DFT results

1. sodium barium arsenide Na4BaAs2 in R-3m, neutral arsenic vacancy defect, 28-atom cell: GGA-PBEsol net spin moment of the cell 0.922 μB, largest spin moment on one atom 0.029 μB
2. geikielite (MgTiO3) in R-3, Bi substituting for Mg, 1 in 8: r2SCAN+D3(BJ) net spin moment of the cell 1 μB, largest spin moment on one atom 0.409 μB
3. tungsten molybdenum vanadium telluride WMo2VTe8 in P-6m2, neutral interstitial molybdenum, 36-atom cell: HSE06 (remark: doubtful: the k-mesh, or the interpolation on it, may be too coarse) net spin moment of the cell 0.500 μB, largest spin moment on one atom 0.086 μB
4. magnesium cadmium zinc sulfide Mg2Cd3ZnS6 in P3m1, indium at the cadmium position (site 1 of 3), 1 in 12: HSE12s (remark: doubtful) net spin moment of the cell 0.500 μB, largest spin moment on one atom 0.141 μB
5. Na3HS2O8 in P2_1/c, nitrogen at the oxygen position (site 2 of 8), 1 in 32: LDA net spin moment of the cell 1 μB, largest spin moment on one atom 0.222 μB
6. alpha-TcCl3, tellurium at the chlorine position (site 2 of 3), 1 in 18: optB86b-vdW net spin moment of the cell 0.940 μB, largest spin moment on one atom 0.230 μB
7. Sr3AlO4H in I4/mcm, neutral Al vacancy, 36-atom cell: GGA-PBEsol net spin moment of the cell 2.905 μB, largest spin moment on one atom 0.643 μB
8. AgGaBr2I2 in P1, neutral Ag vacancy, 30-atom cell: AM05 (remark: doubtful: the moment doesn't fit the electron count, so bands are partly filled on this k-mesh) net spin moment of the cell 0.640 μB, largest spin moment on one atom 0.071 μB
9. In8Te2Se3S3 in Pm, Ge substituting for In (site 3 of 8), 1 in 16: r2SCAN+D3(BJ) (remark: doubtful: the moment doesn't fit the electron count, so bands are partly filled on this k-mesh) net spin moment of the cell 0.556 μB, largest spin moment on one atom 0.082 μB
10. hexagonal diamond Si, tungsten on a lattice site, 1 in 36: r²SCAN net spin moment of the cell 2 μB, largest spin moment on one atom 1.303 μB
11. potassium copper sulfide KCuS in Pnma, nickel at the copper position, 1 in 8: GGA-PBEsol net spin moment of the cell 1 μB, largest spin moment on one atom 0.671 μB
12. Ti6TaCo5 intermetallic in Immm, neutral titanium vacancy defect (next to 7 Co, 1 Ta and 6 Ti), 24-atom cell: r²SCAN (remark: doubtful) net spin moment of the cell 6.287 μB
13. InFeB2O6 in R-3, aluminum at the indium position, 1 in 4: r²SCAN (remark: not the ground state) net spin moment of the cell 20 μB, largest spin moment on one atom 4.146 μB
14. indium gallium nitride In4Ga3N7 in R3m, neutral nitrogen vacancy defect (site 5 of 7), 42-atom cell: vdW-DF2 (remark: doubtful: the moment doesn't fit the electron count, so bands are partly filled on this k-mesh) net spin moment of the cell 0.727 μB, largest spin moment on one atom 0.058 μB
15. calcium iridium germanide Ca3Ir2Ge4 in C2/m, iron at the iridium position, 1 in 8: HSE06 (remark: doubtful) net spin moment of the cell 2.381 μB, largest spin moment on one atom 2.664 μB
16. strontium lutetium bismuth oxide Sr2LuBiO6 in C2/m, hafnium at the lutetium position, 1 in 4: GGA-PBEsol (remark: doubtful) net spin moment of the cell 0.330 μB, largest spin moment on one atom 0.027 μB
17. Hg7STe6 in I-4m2, vanadium at the mercury position (site 4 of 4), 1 in 14: r²SCAN (remark: doubtful: the moment doesn't fit the electron count, so bands are partly filled on this k-mesh) net spin moment of the cell 2.778 μB, largest spin moment on one atom 2.491 μB
18. AcZn2PN4 in I-42m, carbon at the nitrogen position, 1 in 16: r²SCAN net spin moment of the cell 1 μB, largest spin moment on one atom 0.410 μB
19. KLaTi2O6 in P4/mmm, N substituting for O (site 2 of 3), 8.33% N: LDA net spin moment of the cell 1 μB, largest spin moment on one atom 0.748 μB
20. manganese telluride MnTe2 in Cmcm, neutral tellurium antisite on the manganese site, 24-atom cell: HISS net spin moment of the cell 3.144 μB, largest spin moment on one atom 4.264 μB
21. calcium tin oxide Ca2SnO4 in Imma, bismuth at the tin position, 1 in 4: LDA (remark: doubtful) net spin moment of the cell 0.003 μB, largest spin moment on one atom 0.000 μB
22. ilmenite NiTiO3 in R-3, platinum at the nickel position, 1 in 8: r²SCAN (remark: not the ground state) net spin moment of the cell 14 μB, largest spin moment on one atom 1.661 μB
23. palmierite-type Sr3V2O8, tin at the vanadium position, 12.5% Sn: HSE06 net spin moment of the cell 1 μB
24. Cd7HgS2Se6 in P3m1, neutral Cd vacancy (site 2 of 3), 32-atom cell: GGA-PBEsol (remark: doubtful: the moment doesn't fit the electron count, so bands are partly filled on this k-mesh) net spin moment of the cell 0.520 μB, largest spin moment on one atom 0.076 μB
25. Ba2LaNbO6 in C2/m, Mn substituting for Nb, 1 in 4: HLE16 net spin moment of the cell 2 μB, largest spin moment on one atom 3.437 μB
26. AgRhGeS4 in Imma, P substituting for S (next to 1 Ag, 1 Ge and 2 Rh), 1 in 16: optB86b-vdW (remark: doubtful) net spin moment of the cell 0.005 μB, largest spin moment on one atom 0.001 μB
27. strontium calcium yttrium sulfide SrCaY4S8 in R3m, neutral strontium antisite on the yttrium site (6-fold site), 28-atom cell: r2SCAN+rVV10 net spin moment of the cell 1 μB, largest spin moment on one atom 0.155 μB
28. rubidium vanadium manganese fluoride Rb2VMnF6 in Fm-3m, titanium at the vanadium position, 1 in 4: N12 net spin moment of the cell 9 μB, largest spin moment on one atom 4.407 μB
29. rubidium strontium calcium arsenide Rb2SrCaAs2 in P-4m2, neutral rubidium antisite on the strontium site, 24-atom cell: r²SCAN net spin moment of the cell 1 μB, largest spin moment on one atom 0.168 μB
30. potassium manganese sulfide K2Mn3S4 in P2/c, neutral sulfur vacancy defect (site 2 of 2), 36-atom cell: r²SCAN (remark: not the ground state) net spin moment of the cell 60 μB, largest spin moment on one atom 4.475 μB
31. hexagonal Ni3In, cadmium at the indium position, 1 in 6: MVS (remark: doubtful) net spin moment of the cell 6.29 μB
32. Sr2ZrSnO6 in P21/c, In substituting for Sn, 1 in 4: GGA-PBEsol net spin moment of the cell 0.989 μB, largest spin moment on one atom 0.117 μB